First-principles data

HSE06-D3(BJ)//r2SCAN+rVV10 run on Si(100)-(2×1):H with one H on each dimer atom, etch step (*O)(*Si)(*SiH)SiF + HF(g) → (*O)(*Si)SiF2 + *SiH2 (HF breaking the Si-Si dimer bond; O inserted in one of its back bonds), 1.18 nm² cell (remark: r2SCAN+rVV10 missed its lab check on barriers) finished: intrinsic barrier from the adsorbed state = 1.59 eV, ΔE_TS (relative to the separated reactants) = 1.27 eV, activation barrier in the reverse direction = 3.01 eV
r2SCAN+rVV10 run on α-cristobalite SiO2(101) with 4.9 single silanols per nm², reaction O-H* + Si2H6 → O-SiH3* + SiH4 (first ligand exchange), 1.63 nm² cell (remark: this method missed its lab check on barriers; a lower path may exist) finished: forward reaction barrier from the adsorbed state = 1.73 eV, energy of the transition state above the separated reactants = 1.39 eV, E_b,rev referenced to the adsorbed products = 2.63 eV, E_a,overall incl. desorption (largest energy increase from any state to a later one) = 1.73 eV